Calculated properties

Task: estimate the r2SCAN+D3(BJ) result for C$_{10}$H$_8$I$_2$N$_2$Pt (C2/c, no. 15) (at 6 GPa) (remark: without LO-TO splitting).
Answer: top zone-centre optical mode 3229 1/cm

Task: estimate the DFT (PBEsol) result for Hf$_4$N$_6$NbW (Amm2, no. 38) (remark: without LO-TO splitting).
Answer: top zone-centre optical mode 658 1/cm

Task: estimate the DFT (r2SCAN) result for Bi6Se5 (C2/m) (remark: without LO-TO splitting).
Answer: top zone-centre optical mode 135 1/cm

Q: What does MACE-MPA-0 (machine-learned potential) give for Co$_2$Mg (Fd$\bar{3}$m, no. 227) (remark: without LO-TO splitting)?
A: The top zone-centre optical mode is 277 1/cm.

Q: What does DFT (PBEsol) give for Ag$_9$Zn (Pmmm, no. 47) (remark: without LO-TO splitting)?
A: The top zone-centre optical mode is 178 1/cm.

Q: What does MACE-MPA-0 (machine-learned potential) give for CrPd2Ag6 (C2/m) (remark: without LO-TO splitting)?
A: The top zone-centre optical mode is 170 1/cm.

Q: What does HSE06+D3 give for C$_6$H$_2$B$_2$Cl$_2$O$_4$ (P$\bar{1}$, no. 2) (at 2 GPa) (remark: without LO-TO splitting)?
A: The top zone-centre optical mode is 3290 1/cm.

Q: What does EAM (force field) give for C15 Co$_2$Zr (+1.5% biaxial strain in the (001) plane) (remark: without LO-TO splitting)?
A: The top zone-centre optical mode is 370 1/cm.

Task: estimate the DFT (PBEsol) result for Al$_2$Co$_8$MoNb (P3m1, no. 156) (remark: without LO-TO splitting).
Answer: top zone-centre optical mode 407 1/cm

Task: estimate the MACE-MPA-0 (machine-learned potential) result for Nb$_5$Rh (C2/m, no. 12) (remark: without LO-TO splitting).
Answer: top zone-centre optical mode 223 1/cm

Q: What does MACE-MPA-0 (machine-learned potential) give for AgAu$_4$Ga (Cmmm, no. 65) (remark: without LO-TO splitting)?
A: The top zone-centre optical mode is 142 1/cm.

Q: What does MACE-MPA-0 (machine-learned potential) give for VW3N5 (Cm) (remark: doubtful: it relaxed to a cell whose proportions differ from the given one's by over 8%; without LO-TO splitting)?
A: The top zone-centre optical mode is 526 1/cm.

Task: estimate the DFT (PBEsol) result for CGaHf$_3$ (Pm$\bar{3}$m, no. 221) (remark: without LO-TO splitting).
Answer: top zone-centre optical mode 637 1/cm

Task: estimate the SevenNet-l3i5+D3(BJ) (machine-learned potential) result for As$_2$Bi$_4$S$_3$ (P$\bar{3}$m1, no. 164) (remark: without LO-TO splitting).
Answer: top zone-centre optical mode 260 1/cm

Q: What does DFT (r2SCAN) give for CrRbSe$_2$ (R$\bar{3}$m, no. 166) (remark: without LO-TO splitting)?
A: The top zone-centre optical mode is 266 1/cm.

Q: What does PET-MAD-S 1.6 (machine-learned potential) give for NbRu$_3$TiW (P4mm, no. 99) (remark: without LO-TO splitting)?
A: The top zone-centre optical mode is 283 1/cm.